Simulation summary

CaRuC (P4/nmm), at a pressure of 3 GPa | PET-OMat-S (machine-learned potential) | volume per atom 18 A^3/atom
Sn₂Si₄C₃Ge₃ (Pmm2), under biaxial strain of -2% in the (010) plane | BEEF-vdW | average DOS within approximately ±0.4 eV of the Fermi level 0.069 states/eV per atom